Pb3Pt3Y3Li (No. 156), NSP calculation by DFT (r2SCAN) => formation energy -0.93 eV/atom
Ba4Cu3WO12 (R-3m) by DFT (r2SCAN) => formation energy -2.04 eV/atom
SnPbS3 (No. 64) by DFT (r2SCAN) => formation energy -0.51 eV/atom
RbSnIO6 (P312) by DFT-PBE => formation energy -1.01 eV/atom